Calculated properties

At the hybrid DFT (HSE06) level, the Mg-Si pair (Mg$_{Si}$–Si$_{C}$) in 4H-silicon carbide (4H polytype, charge +3, spin 1/2, on the quasi-cubic site of C and the quasi-cubic site of Si, about Cs symmetry, nucleus: Si with 3 C at 1.83 to 1.91 Å and 1 Mg at 2.37 Å, with the most spin, mean of 2 alike) (remark: the isotropic part lacks core polarization) shows an A$_{iso}$(²⁹Si) of -135 MHz and a ²⁹Si dipolar hyperfine coupling T (A∥ = a$_{iso}$ + 2T) of -38.3 MHz. At the r2SCAN on HSE06 geometries level, the Al-Au pair (Al$_{Si}$–Au$_{Si}$) in diamond cubic silicon (space group #227) (charge 0, spin 1, about C3v symmetry, nucleus: Si with 4 Si at 2.35 to 2.36 Å, 5.94 Å from the atom with the most spin, mean of 6 alike) (remark: the ground state is unsure; the isotropic part lacks core polarization) shows an A$_{iso}$(²⁹Si) of -9.97 MHz and a ²⁹Si dipolar hyperfine coupling T (A∥ = a$_{iso}$ + 2T) of -2.21 MHz. At the hybrid DFT (HSE06) level, a K interstitial defect in α-quartz silicon dioxide (space group #154) (charge 0, spin 1/2, about C1 symmetry, nucleus: Si with 4 O at 1.68 to 1.75 Å, with the most spin) (remark: this charge is never the stable one; the isotropic part lacks core polarization) shows an A$_{iso}$(²⁹Si) of -1167 MHz and a ²⁹Si dipolar hyperfine coupling T (A∥ = a$_{iso}$ + 2T) of -43.5 MHz. At the DD-PBE0 on HSE06 geometries level, the Ga-H pair (Ga$_{Si}$–H$_{i}$) in zinc-blende Si$_{0.5}$Ge$_{0.5}$ (an ordered alloy, charge -1, spin 1/2, about Cs symmetry, nucleus: Si with 4 Ge at 2.38 to 2.40 Å, 8.23 Å from the atom with the most spin) (remark: this charge is never the stable one; probably depends on the cell's size; the isotropic part lacks core polarization) shows an A$_{iso}$(²⁹Si) of -17.4 MHz and a ²⁹Si dipolar hyperfine coupling T (A∥ = a$_{iso}$ + 2T) of -0.78 MHz. According to hybrid DFT (HSE06), the Mg-O pair (Mg$_{Si}$–O$_{i}$) in β-silicon nitride (space group #176) (charge -1, spin 1/2, about Cs symmetry, nucleus: Si with 4 N at 1.71 to 1.79 Å, 2.5 Å from the atom with the most spin, mean of 2 alike) (remark: the isotropic part lacks core polarization) has an A$_{iso}$(²⁹Si) of -3.39 MHz and a ²⁹Si dipolar hyperfine coupling T (A∥ = a$_{iso}$ + 2T) of -2.40 MHz. According to DD-PBE0 on HSE06 geometries, the Hf-Si pair (Hf$_{Al}$–Si$_{Al}$) in wurtzite aluminum nitride (charge -1, spin 1/2, about Cs symmetry, nucleus: Si with 3 N at 1.85 to 1.87 Å and 1 Hf at 2.58 Å, part of the defect, 2.58 Å from the atom with the most spin) (remark: the isotropic part lacks core polarization) has an A$_{iso}$(²⁹Si) of 125 MHz and a ²⁹Si dipolar hyperfine coupling T (A∥ = a$_{iso}$ + 2T) of -10.8 MHz. According to PBEsol on HSE06 geometries, F on O's site next to Ti on Hf's site in HfSiO4 (space group I41/amd) (charge 0, spin 1/2, about Cs symmetry, nucleus: Si with 4 O at 1.63 to 1.64 Å, 3.58 Å from the atom with the most spin) (remark: the isotropic part lacks core polarization) has an A$_{iso}$(²⁹Si) of -5.55 MHz and a ²⁹Si dipolar hyperfine coupling T (A∥ = a$_{iso}$ + 2T) of -0.48 MHz. At the PBEsol on HSE06 geometries level, the N-Si pair (N$_{O}$–Si$_{Hf}$) in ordered Hf$_{0.5}$Zr$_{0.5}$O$_{2}$ (space group #7) (polar orthorhombic phase, Hf and Zr in alternate (001) planes, charge 0, spin 1/2, on the O site with 2 Hf and 1 Zr at a mean 2.11 Å, about C1 symmetry, nucleus: Si with 4 O at 1.68 to 1.98 Å and 1 N at 1.83 Å, part of the defect, 1.83 Å from the atom with the most spin) (remark: this charge is never the stable one; the isotropic part lacks core polarization) shows an A$_{iso}$(²⁹Si) of 38.4 MHz and a ²⁹Si dipolar hyperfine coupling T (A∥ = a$_{iso}$ + 2T) of 0.84 MHz.